| compound | functional | result |
|---|---|---|
| Σ = 11 (113) boundary in copper with oxygen segregated to the large-volume substitutional site in a supercell 2 times the base cell | PET-MAD (a learned potential) | grain boundary segregation energy per defect -0.17 eV; γGB 0.218 J/m2; excess volume per unit grain boundary area 0.866 angstrom |
| (10-12) GB in Ru with interstitial C at site 1 and S substituting for Ru at the compressed site | PET-MAD (a learned potential) | grain boundary segregation energy per defect -0.158 eV; γGB 0.444 J/m2; excess volume per unit grain boundary area 1.33 angstrom |
| a Σ13(510) grain boundary in Cu with S for its tight atom, in a 2-fold cell | PET-MAD (a learned potential) | grain boundary segregation energy per defect -0.575 eV; excess volume per unit grain boundary area 0.431 angstrom |
| a Σ5(310) grain boundary in Ir with S in hole 1 and S in hole 2 | PET-MAD (a learned potential) | grain boundary segregation energy per defect -1.96 eV; excess volume per unit grain boundary area 1.56 angstrom |
| a Σ11(113) grain boundary in Ir with H in hole 1 and H in hole 2 and F for its roomy atom and B for its tight atom, in a 2-fold cell | PET-MAD (a learned potential) | grain boundary segregation energy per defect -0.596 eV; γGB -1.10 J/m2; excess volume per unit grain boundary area 1.40 angstrom |
| Σ17(530) grain boundary in W with F at interstitial site 1, S at interstitial site 3 and a vacancy at the tight site | r2SCAN (VASP, on a learned potential's structure, mesh ang: 32) | grain boundary segregation energy per defect -3.18 eV; γGB -0.51 J/m2 |
| a (11-24) grain boundary in Ru with C for its tight atom | PET-MAD (a learned potential) | grain boundary segregation energy per defect -0.577 eV; γGB 1.41 J/m2; excess volume per unit grain boundary area 0.362 angstrom |
| a Σ11(113) grain boundary in Rh with Cl for its roomy atom | r2SCAN | grain boundary segregation energy per defect -1.64 eV; γGB -1.68 J/m2; excess volume per unit grain boundary area 2.89 angstrom; area-specific resistance 1.401 fΩ m² |
| (10-12) GB in ruthenium decorated with O in void 2, in a supercell 2 times the size of the base cell | PET-MAD (a learned potential) | grain boundary segregation energy per defect -1.23 eV; excess volume per unit grain boundary area 0.281 angstrom |
| S-doped Rh Σ3(111) grain boundary (interstitial site 1) | PET-MAD (a learned potential) | grain boundary segregation energy per defect -0.248 eV; excess volume per unit grain boundary area 1.59 angstrom |
| a Σ11(113) grain boundary in Ir with P for its roomy atom | r2SCAN (our DFT code, relaxing) | grain boundary segregation energy per defect -1.68 eV; γGB -1.60 J/m2; excess volume per unit grain boundary area 1.29 angstrom; area-specific resistance 1.273 fΩ m² |
| Cu Σ11(332) with P_i at GB site 1 | PET-MAD (a learned potential, grain ang: 18, relaxed ang: 14) | grain boundary segregation energy per defect -0.312 eV; γGB 0.59 J/m2; excess volume per unit grain boundary area 0.585 angstrom |